Simulation summary

Task: estimate the RPBE at r²SCAN's lattice result for Mg_Al-H_i in rhombohedral lanthanum aluminate (charge -2, C1 symmetry, local vibrational mode: the 2nd highest of 3) (remark: may depend on the cell's size and k-points).
Answer: harmonic wavenumber 1114 cm⁻¹

Task: estimate the GGA-PBEsol result for wurtzite AlN co-doped with Mg (16.7% of cation sites) and Zr (16.7% of cation sites) ((0001) film with ε_xx = ε_yy = +3% in the film plane, one Al32Mg8Zr8N48 SQS supercell, all dipoles reversed together via the layered hexagonal structure) (remark: not checked against measurements).
Answer: transition-state energy for polarization switching, relative to the initial polar state 62.4 meV per formula unit, energy difference between the reversed and initial states at fixed dopant positions -6.4 meV per formula unit and P_s along c (ΔP/2) 90.2 μC/cm²

Task: estimate the r²SCAN+rVV10 on rescaled r²SCAN geometries result for boron trapped by the aluminum vacancy in AlCTa2 [P63/mmc] (B neighbouring 4 Al and 6 Ta, vacancy creation included, B dissolved from rhombohedral α-B, Al removed to its elemental phase) (remark: not checked against measurements).
Answer: solution energy without ZPE correction 2.57 eV

Task: estimate the r²SCAN on HSE06 geometries result for the Mn_Si defect in zincblende silicon carbide (3C polytype, charge +1, spin 1, about Td symmetry, nucleus: C with 4 Si at 1.88 to 1.89 Å, 4.75 Å from the atom with the most spin, mean of 12 alike) (remark: may be spin-contaminated).
Answer: Voronoi spin population of the atom -0.007 electrons

Q: What does DD-r²SCAN give for N on O's site in anatase TiO2 [I41/amd] (net spin 0 μB at charge +7 and 1 μB at charge +6) (remark: it has rearranged away from the named sites; the same atoms are lower as another defect; one charge is never the lowest (negative U); an unsure charge correction; one vibration describes it poorly; such values missed their lab check)?
A: The HR factor, q = +7, starting at the q = +6 geometry is 64, the effective mode energy in charge state +7, one-dimensional +7/+6 configuration coordinate is 27 meV, the HR factor, q = +6, starting at the q = +7 geometry is 43 and the effective mode energy in charge state +6, one-dimensional +7/+6 configuration coordinate is 37 meV.

Task: estimate the r²SCAN-D4//ωB97X-D3(BJ) result for the gas-phase dissociation MgCp(NEt2) → MgCp + NEt2 (remark: not checked against measurements).
Answer: D_0 2.77 eV

Q: What does RPBE//rev-vdW-DF2 give for the reaction Ru(acac)3* + O* → Ru(CH3C(O)CHC(CH2)O)(acac)2* + OH* on Ru(10-15) precovered with 5.9 O per nm² (1.69 nm² cell, acac: acetylacetonate) (remark: the layer rearranges into a higher form than its reference, and a lower one may exist; the search may have missed a lower arrangement of the layer; the clean surface's cell may differ in width)?
A: The difference in gas-referenced transition-state energy between the covered and clean surfaces (covered − clean) is 3.10 eV.

Q: What does RPBE//rev-vdW-DF2 give for Rh(EtCp)(CO)2 adsorbed on Rh(111) precovered with 7.6 CO per nm² (in-plane cell area 1.57 nm²) (remark: the same calculation in rev-vdW-DF2 missed its lab check on clean surfaces; it may split as it lands)?
A: The change in E_ads with respect to the pristine surface (positive = less strongly bound) is 1.21 eV.

Task: estimate the rev-vdW-DF2 result for the band of the W-O stretch of O bonded to Mo and W (mixed with the Mo-O stretch of O bonded to Mo and W; one mode per cell) at the reacting site after the step MoOCl4 → MoOCl3* + Cl* on clean W(110) (in-plane cell area of 1.1 nm²) (remark: not checked against measurements; the product may have lower forms).
Answer: I_IR per cell (E ⊥ surface) 6.4 km/mol

Task: estimate the r²SCAN result for an O atom (neighbours Zn at 2.03 Å (which has 5 O), In at 2.09 Å (4 O), Zn at 2.20 Å (5 O), In at 2.21 Å (6 O); 3.37 Å from the defect) at an O vacancy holding one H (charge 0; as H on metal; the missing O was bonded to 1 In, 1 Ga and 2 Zn; nearest metals Ga at 1.8 Å, Zn at 1.9 Å, Zn at 2.2 Å, In at 2.4 Å and Zn at 3.4 Å) in amorphous phase of InGaZnO4 (270 K/ps quench) (remark: a learned potential made the glass; it may ionize in a larger cell; this form is never the stable one in HSE06).
Answer: s-like net spin within the atom's PAW radius 0.004 electrons and n_p↑ − n_p↓ within the atomic PAW sphere 0.046 electrons

Task: estimate the HSE06-D3(BJ)//r²SCAN+rVV10 with a CCSD(T) cluster correction result for the etch step (*Si)SiF3 + HF(g) + NH3(g) → *SiH + NH3(g) + SiF4(g) (HF breaking the last Si-Si back bond, with NH3 as the proton's relay; once the site has reacted with 2 HF) on H-terminated Si(110) (one H per surface Si atom) (simulation cell of 1.25 nm²) (remark: r2SCAN+rVV10 missed its lab check on barriers).
Answer: energy barrier from the adsorbed reactants to the transition state 0.61 eV

Task: estimate the HISS result for an N vacancy decorated with 2 F atoms in the interfacial region of HfO2 on GaN(0001) (distance from interface 1 1.5 Å, within GaN, (0001) Ga-face in contact with HfO2) (remark: one site in one model; the defect moves or rebonds away from this site; includes a wider rearrangement of the stack; not checked against measurements).
Answer: passivation energy referenced to molecular F2 (negative = exothermic, E_F at mid-gap of GaN) -7.61 eV and passivation reaction energy (negative if exothermic) from 2 HF, releasing H2 (Fermi level at mid-gap of GaN) -1.53 eV

Task: estimate the PBEsol + Kubo-Greenwood result for oxygen atoms inserted at random interstitial positions in trinickel aluminide (Ni3Al) [Pm-3m] (c = 5.8/100 per lattice site, FM starting guess, static ions, averaged over current directions, 1/ρ = 1/ρ_↑ + 1/ρ_↓) (remark: not checked against measurements; spin mixing could raise it; any ferromagnetism of this host is weak, and may not be real).
Answer: residual (zero-temperature) resistivity 121 micro-ohm cm and specific residual resistivity of the defects ρ_0/c 21 μΩ cm per % of sites

Task: estimate the r²SCAN result for an O atom (bonded to 3 In and 1 Zn; 3.18 Å from the defect) at an O vacancy with one H 4.2 Å away (charge -1; as H on metal; the missing O was bonded to 2 In and 2 Zn; the metals nearest to the vacant site are In at 1.6 Å, Zn at 2.0 Å, Zn at 2.5 Å, In at 3.1 Å and Zn at 3.3 Å) in amorphous indium zinc oxide with an atomic In:Zn ratio of 1:2 (remark: not checked against measurements; a learned potential made the glass; it may ionize in a larger cell; metals trap two of the electrons, and in HSE06 such forms are almost never as stable as charge +1; without the cell's charged background, about 0.2 eV higher per unit of positive charge; with the core hole its sign may differ).
Answer: O 1s BE shift (initial state only) vs. mean O BE of the defect-free film -0.08 eV and initial-state oxygen 1s core-electron binding energy minus that of the same atom without the defect -0.07 eV

Q: What does RPBE give for magnesium at the coincidence-lattice interface of ruthenium (0001) with the nitrogen-terminated (111) face of TiN (A = 1.01 nm² per solute, coincidence lattice of 16:13 surface meshes, azimuthal rotation 13.9°, TiN strained by 0.3% and 0.3%) (remark: not checked against measurements; an idealized interface, with no sites tried inside the TiN)?
A: The impurity segregation energy from substitutional solution in bulk ruthenium, energetically most favourable site (negative if bound) is -1.99 eV.

Q: What does harmonic transition-state theory on rev-vdW-DF2 give for the surface reaction Si3H8(a) → SiH3SiH2(a) + SiH3(a) on Si-terminated CoSi2(111) with Cl preadsorbed at 9.0 atoms nm⁻² (in-plane cell area 1.12 nm²) (remark: this method missed its lab check on clean surfaces' barriers; the surface itself rearranges; may include a further rebuilding of the surface; only an estimate, as no saddle converged)?
A: The log10 of the forward rate coefficient in s⁻¹ at 200 °C is -14.9, the log10 of the forward rate coefficient in s⁻¹ at 300 °C is -9.9, the log10 of the forward rate coefficient in s⁻¹ at 400 °C is -6.3 and the log10 of the unblocked reaction probability per gas-surface encounter at 300 °C (no blocking by the layer) is -23.2.